Calculations on monoclinic YLuHf4C3N3 (P2/m) with r²SCAN yield an average volume per atom of 12.8 Å^3/atom. With r²SCAN, we obtain for full-Heusler MnCo2Sn an electronic DOS in a window of about ±0.4 eV centered on the Fermi energy of 0.560 states/eV per atom and a largest local spin magnetic moment μ_spin of 3.465 μ_B. Experimentally, MnCo2Sn (Fm-3m) has an ordered moment of 3.6 μB (L2_1, for Mn). Calculations on a neutral F_i center in tetragonal NaGaGeO4 (I-4) (35-atom host supercell) with GGA-PBEsol (remark: doubtful) yield a theoretical largest E_g near the Fermi energy of 2.633 eV. Calculations on orthorhombic MnBiO4(010) (Cmmm) (10.1 Å thin film) with r2SCAN+rVV10 yield a workfunction of 6.14 eV.